DFT results

PBEsol on rescaled r2SCAN geometries run on Ni1 Si1 (space group Pnma), hydrogen trapped by the nickel vacancy, H next to 1 Ni and 1 Si, including the vacancy's formation, H taken from H2 gas, removed Ni referred to the pure element (remark: not checked against measurements) finished: solution energy (without zero-point energy) = 2.58 eV, solution energy (with zero-point energy from r2SCAN) = 2.63 eV
r²SCAN run on an extra Ca atom in amorphous SiBCN with 8% H, charge 0, mean over cells' lowest sites (remark: not checked against measurements; the glass is a bond-switching model; the guest binds to a flaw of the glass in some cells; the glass settled further in some cells) finished: solution energy (against bulk Ca) = -3.51 eV, solution energy (against a free Ca atom) = -5.61 eV